Computed values

Within r²SCAN+rVV10, a shorted capacitor of wurtzite ZnO (0001) between Si-ended NiSi2(111) electrodes (8 cation planes thick, fluorite-type NiSi2 strained to fit the film, abrupt single-domain model, at the interface that the polarization points toward) (remark: not checked against measurements) is found to have a number of contacts from film Zn to electrode Si, normalized by interface area of 8.3 per nm², a shortest Zn(film)–Si(electrode) distance of 2.44 Å, an average Zn(film)–Si(electrode) bond length of 2.45 Å, a number of contacts from film Zn to electrode Ni, normalized by interface area of 2.8 per nm², a shortest Zn(film)–Ni(electrode) distance of 2.68 Å and an average Zn(film)–Ni(electrode) bond length of 2.68 Å.